Calculated properties

Sc3SnO (space group P4/mbm) was studied in r2SCAN, where its formation enthalpy equals -1.65 eV/atom.

The point defect Be_Ni (site 1 of 2) in α-NiMoO4 (substituted fraction x = 1/4) was studied in OFR2 (remark: doubtful: it includes the strain energy of another functional's geometry), where its substitutional energy equals -2.72 eV.